Formula, Space group, Theory, Result
β-TiCl3, P6_3/mcm, r²SCAN+U+rVV10, nearest neighbours (Ti–Cl) 2.43 Å
ZrFe5Ga7, Imm2, r²SCAN, "electrons per atom (filled shells, Ga 4p) 2.3; band centre from the Fermi level (filled shells, Ga 4p) -4.05 eV"
CrIrP, Pnma, r²SCAN, mean Bader basin volume (Cr) 10.3 Å³; mean Bader basin volume (Ir) 17.3 Å³; mean Bader basin volume (P) 13.4 Å³
RbPb2YF8, Pmmm, HSE, calculated least direct gap 5.90 eV; calculated band gap with spin-orbit coupling 5.32 eV; calculated least direct gap with spin-orbit coupling 5.54 eV